| formula | space group | case | functional | remark | result |
|---|---|---|---|---|---|
| adsorbate-free Rh (111) facet | - | S atom (bonded to 2 O, and to 2 Rh of the surface) of intact adsorbed SO2, surface coverage 1.01 nm⁻² | r²SCAN ΔSCF on r²SCAN+rVV10 geometries | not checked against measurements | core-level S 2p3/2 binding-energy shift (relative to S bonded to 2 O in gaseous SO2, after adding the adsorbate-free surface's work function) -4.62 eV; initial-state part of the S 2p3/2 shift (relative to S bonded to 2 O in gaseous SO2, after adding the adsorbate-free surface's work function) -0.23 eV; final-state (screening) part of the S 2p3/2 shift (relative to S bonded to 2 O in gaseous SO2, after adding the adsorbate-free surface's work function) -4.39 eV |
| the reaction Ti(C2H5)Cl3* → Ti(C2H4)Cl3* + H* on Al-terminated Al3Ti(110) | - | - | rev-vdW-DF2 | the program warned about an electronic state; further bonds break past the saddle | C-H distance in the transition state (breaking bond) 1.57 Å; magnitude of the transition state's imaginary frequency (rigid slab) 528 cm-1; net Bader charge on the adsorbate in the transition state -1.51 e; zero-point correction to the forward barrier -0.12 eV |
| loss of one F atom from adsorbed SiH₃F to the surface, forming SiH₃* and F*, on Si-terminated Mo₃Si(110) | - | - | harmonic transition-state theory on RPBE//rev-vdW-DF2 | - | log10 of the forward rate constant in s⁻¹ (200 °C) 6.7; log10 of the forward rate constant in s⁻¹ (300 °C) 7.7; log10 of the forward rate constant in s⁻¹ (400 °C) 8.5; log10 of the backward rate constant in s⁻¹ (300 °C, per site at unit coverages) 9.3; log10 of the reaction probability per collision from the gas (300 °C) -1.0 |
| model structure 2 for the SiO₂-on-Si(001) system | - | Si atom (bonded to 4 Si at 2.32 to 2.38 Å; 2.5 Å from the defect's centre; 1.4 Å into the Si from the interface) at an O vacancy with added H (charge -1; 1.1 Å into the Si from the interface) in a stack | r²SCAN ΔSCF on HSE06 geometries | atoms' shifts narrowly missed their lab check; one small model of the interface; the passivant doesn't stay bonded at the defect; the frozen core made Si's shifts 12% too large in test molecules | core-level Si 2p binding-energy shift (relative to the same atom without the defect) -1.23 eV |
| bare (0001) face of ruthenium | - | reaction HfCp2Cl2 → C10H9Cl2Hf* + H* (by C-H scission; HfCp2Cl2 = dichlorobis(cyclopentadienyl)hafnium) at a full inhibitor layer of bis(dimethylamino)dimethylsilane (bound by SiMe2(NMe2)2 → SiC6H17N2* + ½ H2; 1.9 per nm²), lateral cell area: 1.57 nm² | r²SCAN+rVV10 | an unconfirmed saddle; the inhibitors move aside, over an unknown barrier | reacting C-H distance at the transition state 1.52 Å; reacting H-Ru distance at the transition state 1.63 Å; reacting C-Ru distance at the transition state 2.09 Å |
| h-BN-like AlN with 16.7% Lu substitution on the cation sublattice, layers constrained to be planar | - | Al₄₀Lu₈N₄₈ SQS supercell, one configuration, coherent with wurtzite (0001) at -3% biaxial strain | DFT-LDA | not checked against measurements | lattice constant a 3.093 Å; lattice constant c 4.725 Å |
| adsorbate-free W (110) facet | - | surface W atom (bonded to H and 10 W, and to C and Ga of the adsorbate; 0.1 Å above the adsorbate-free surface's top heavy atom) beside reacted GaMe3 (split into CH3Ga (on W) and 2 × CH3 (on W)), surface coverage 0.88 nm⁻² | r²SCAN ΔSCF on r²SCAN+rVV10 geometries | its lab check passed, but had no case like this; other products may be lower | core-level W 4f7/2 binding energy (from the Fermi level, calibrated to one measured line) 31.34 eV; core-level W 4f7/2 binding-energy shift (relative to the substrate's own line) -0.05 eV; initial-state part of the W 4f7/2 shift (relative to the substrate's own line) 0.12 eV; final-state (screening) part of the W 4f7/2 shift (relative to the substrate's own line) -0.17 eV |
| ferroelectric orthorhombic phase of ZrO₂ with 6.25% Ge on cation sites, the dopants filling neighbouring cation layers perpendicular to [010] one after another | - | σ = 0, Zr₃₀Ge₂O₆₄ simulation cell, monodomain, direction 1 = longest axis, direction 3 = +P defined from the fluorite structure | DFT-LDA | not checked against measurements | elastic constant C11 356 GPa; elastic constant C22 389 GPa; elastic constant C33 385 GPa; elastic constant C23 134 GPa; elastic constant C13 125 GPa; elastic constant C12 153 GPa |
| α-cristobalite SiO₂ (101) with silanol number α_OH = 4.9 nm⁻² (single silanols) | - | C atom (in C7H19HfN2O; bonded to 3 H and O) of the adsorbed product of the step O-Hf(NEtMe)3* + MeOH → O-Hf(NEtMe)2(OMe)* + HNEtMe (earlier: Hf(NEtMe)4 binds at O-H and loses NEtMe as HNEtMe), surface coverage 0.61 nm⁻² | r²SCAN+rVV10 | the product may have lower forms | shortest bond length C-H 1.09 Å; longest bond length C-H 1.10 Å; bond length C-O 1.41 Å; height above the adsorbate-free surface's top heavy atom 1.4 Å |
| isolated Sb⁰–I⁰ atom pair | - | minimum-energy electronic state among those found | scalar-relativistic r²SCAN | - | highest occupied orbital energy (0.35 Å apart) -1.95 eV; highest occupied orbital energy (0.4 Å apart) -2.03 eV; highest occupied orbital energy (0.45 Å apart) -5.09 eV; highest occupied orbital energy (0.5 Å apart) -6.16 eV; highest occupied orbital energy (0.6 Å apart) -4.88 eV; highest occupied orbital energy (0.7 Å apart) -4.42 eV |
| gaseous tetramethylethylenediamine (tmeda) | - | C atom (bonded to 3 H and N; one of 4 alike), molecule in vacuo | r²SCAN+rVV10 | - | shortest bond length C-H 1.09 Å; longest bond length C-H 1.11 Å; bond length C-N 1.45 Å |
| aluminum interstitial in hydrogenated SiCN glass, 39 at.% hydrogen | - | charge state +2, E_F at midgap, averaged over the lowest-energy site of each cell | r²SCAN+rVV10 on r²SCAN geometries | not checked against measurements; the glass is a bond-switching model; charge or spin leaves the guest in some cells; the glass settled further in some cells | solution energy (against bulk Al) 2.72 eV; solution energy (against a free Al atom) -1.01 eV |
| zinc-blende GaAs | F-43m | Sn on As's site, charge -1, no free-carrier scattering, 1e20 defects/cm³, 300 K, relaxation-time approximation | PBEsol (partly with r²SCAN force constants) + T-matrix and Boltzmann transport | the same calculation in r2SCAN missed its lab check on dopants that give free carriers; the defect's scattering is probably a little low | phonon frequency (below which 50% of the heat is carried) 1.4 THz; phonon mean free path (below which 50% of the heat is carried) 220 nm |
| Ru in place of one Si atom in the top plane of the Si-terminated MnP-type RhSi(011) surface | - | b < a < c setting | BEEF-vdW on rescaled rev-vdW-DF2 geometries | the same calculation in rev-vdW-DF2 missed its lab check on pure metals | substitution energy (Ru taken from solid Ru, Si returned to solid Si) 3.06 eV; segregation energy (from the like site 4.2 Å deep, negative if this site is favored) -0.75 eV |
| the gas-phase dissociation SH(OiPr) → SH + OiPr | - | - | r²SCAN-D4//ωB97X-D3(BJ) | not checked against measurements | bond dissociation energy at 0 K 2.39 eV |
| gas-phase dissociative electron attachment e⁻ + SnH(vinyl) → Sn(vinyl)⁻ + H | - | - | r²SCAN-D4//ωB97X-D3(BJ) | not checked against measurements | thermochemical threshold energy at 0 K 1.33 eV |
| fcc nickel | - | Cu substitutional (Cu(Ni)) | RPBE | this method missed its lab check | relaxation volume 1.0 Å³; slope of the formation energy with tensile biaxial strain in the (111) plane -16 meV/%; slope of the formation energy with tensile strain under uniaxial stress along [100] -3 meV/% |
| gas-phase dissociative electron attachment e⁻ + SbH2Ph → SbH2 + Ph⁻ | - | - | r²SCAN-D4//ωB97X-D3(BJ) | not checked against measurements | thermochemical threshold energy at 0 K 1.70 eV |
| CuAu-ordered GaAlAs2 | P-4m2 | H on As's site, an ordered alloy | HSE06 hybrid DFT | - | distance from the H atom to its nearest neighbour, Al (charge +2) 1.91 Å; displacement of the H atom from the lattice site (charge +2) 0.92 Å; distance from the H atom to its nearest neighbour, Al (charge 0) 1.82 Å; displacement of the H atom from the lattice site (charge 0) 1.34 Å; distance from the H atom to its nearest neighbour, Al (charge -2) 1.64 Å; displacement of the H atom from the lattice site (charge -2) 1.27 Å |
| 4H-silicon carbide | - | Cd replacing Si (Cd(Si)), Si_h site, net magnetic moment 1 μB when the charge is -1 and 0 μB when it is -2 | r²SCAN + one-dimensional multiphonon theory with HSE06 coupling | other routes probably dominate; such values missed their lab check badly, and real capture can be far faster | direct multiphonon capture cross-section at 300 K (electron capture at charge -1) 3.3e-24 cm² |
| NH₂/H-terminated AlN(10-10) (one NH₂ on each surface Al, one H on each surface N) | - | band of the symmetric N-H stretch of weakly hydrogen-bonded NH2 bonded to Al (2 modes per cell) at the reacting site before the step N-H* + SiMe3(NMe2) → N-SiMe3* + HNMe2, lateral cell size 0.9 nm² | rev-vdW-DF2 | - | mean length of the stretching bonds 1.025 Å |
| Si₃N₄(0001) (β phase, OH: 6.0 nm⁻², NH: 6.0 nm⁻²) | - | N atom (in C6H18HfN3; bonded to 2 C and Hf; one of 3 alike) of the adsorbed product of the step O-H* + Hf(NMe2)4 → O-Hf(NMe2)3* + HNMe2, surface coverage 0.67 nm⁻² | r²SCAN+rVV10 | the surface is metastable, as it has a lower form; the product may have lower forms | shortest bond length N-C 1.44 Å; longest bond length N-C 1.46 Å; bond length N-Hf 2.01 Å; height above the adsorbate-free surface's top heavy atom 2.8 Å |
| initially bare cubic TaN(100), after adsorbing 20.8 Cl per nm² | - | reaction HCl(g) → Cl(surface) + 1/2 H2(g), 0.77 nm² cell | RPBE//r²SCAN+rVV10 | not checked against measurements; a rebuilt layer, which a real surface needn't reach; r2SCAN+rVV10's magnetism here may be an artefact; the slab may be too thin; the starting surface has a lower form | mean reaction energy (from zero up to this coverage) -0.81 eV |
| H₃O⁺-assisted hydrolysis of GeCl₃–OGeH₃ (a cluster mimicking GeO₂) at the Ge–O bond in water | - | extra explicit waters: 3, etchant: 1 M, mechanism: associative | PBE0-D3(BJ)/SMD//B3LYP-D4 | this method missed its lab check | Gibbs energy of the reactant complex relative to the separated reactants (25 °C) 35.2 kJ/mol; Gibbs energy of the first transition state relative to the separated reactants (Ge-O forms, 25 °C) 62.7 kJ/mol; Gibbs energy of the first intermediate relative to the separated reactants (adduct, 25 °C) 62.5 kJ/mol; Gibbs energy of the second intermediate relative to the separated reactants (adduct, 25 °C) 68.8 kJ/mol; Gibbs energy of the third intermediate relative to the separated reactants (adduct, 25 °C) 52.4 kJ/mol; Gibbs energy of the fourth transition state relative to the separated reactants (Ge-O breaks, 25 °C) 65.7 kJ/mol |